Q: What does RPBE give for asymmetric Σ75 boundary between bcc W grains with (3 -4 0) and (2 -11 10) boundary planes, misorientation 52.2°, with an interstitial C atom (MLFF-screened site, rank 43 out of 135 counting from the most stable, areal solute concentration 0.66 atoms/nm²) (remark: not checked against measurements)?
A: The binding energy relative to the solute's most stable bulk W site, negative when bound is -1.54 eV.